First-principles data

crystal, system, method, remark, result
bare ruthenium(0001), "reaction HfCp(NMe2)3 → Hf(C5H5)(NMe2)2* + NMe2* (HfCp(NMe2)3 = (cyclopentadienyl)tris(dimethylamido)hafnium) at a full inhibitor layer of 1,2,4-triazole (bound by triazole → C2H3N3*; 3.8 per nm²), 1.57 nm² supercell", optB88-vdW//r2SCAN+rVV10, "not checked against measurements; a structure isn't fully relaxed; from a constrained structure, not a true saddle; the inhibitors move aside, over an unknown barrier", "transition-state energy relative to the separated reactants 1.95 eV; energy barrier with respect to the adsorbed state 3.04 eV; increase in TS energy caused by the inhibitor, relative to the uninhibited surface, each at its best site 3.65 eV"
amorphous-phase HfO₂, "reaction Hf-O + H2 → Hf-H + H-O of one molecule with one Hf-O bond, for a single typical 2 Å bond, target Hf 5-fold coordinated by O, leaving O 4-fold by Hf at 102°, 108° and 123° to the bond", PBE0-D3(BJ) on r2SCAN+rVV10 geometries, "barely checked against measurements; a learned potential made the glass; other bonds change too; probably about 0.2 eV too low, to judge by coupled cluster on molecules; the search is unsure in glasses with a metal; the attacked bond doesn't fully break; a higher saddle may lie on the way", transition state energy E_TS (referenced to the free gas and pristine glass) 1.77 eV
clean TiN (100) facet, "reaction [CH3O]* + Ru(EtCp)(dmpd) → dmpd* + [CH3O]Ru(EtCp) (Ru(EtCp)(dmpd) = (2,4-dimethylpentadienyl)(ethylcyclopentadienyl)ruthenium) at a full inhibitor layer of trimethoxy(propyl)silane (bound by Si(nPr)(OMe)3 → SiC5H13O2* + CH3O*; 1.7 per nm²), less one molecule per cell,, 1.78 nm² supercell", rev-vdW-DF2//r2SCAN+rVV10, "not checked against measurements; from a constrained structure, not a true saddle; its electronic state is in doubt", transition-state energy relative to the separated reactants 1.52 eV; energy barrier with respect to the adsorbed state 2.35 eV
amorphous SiO2 with 4.1 OH per nm², "reaction [C2H2N3]* + Hf(NMe2)4 → NMe2* + [C2H2N3]Hf(NMe2)3 (Hf(NMe2)4 = tetrakis(dimethylamido)hafnium) at a full inhibitor layer of 1,2,4-triazole (bound by triazole + OH* → C2H2N3* + H2O; 3.4 per nm²), less one molecule per cell,, 1.45 nm² cell", ωB97M-V//r2SCAN+rVV10, not checked against measurements; one patch of a glass that a learned potential made; the slab has a lower form, "transition-state energy relative to the separated reactants -1.00 eV; energy barrier with respect to the adsorbed state 0.30 eV; reaction energy before product desorption, relative to the separated reactants -2.23 eV; reaction energy from the separated reactants to the separated products -0.80 eV"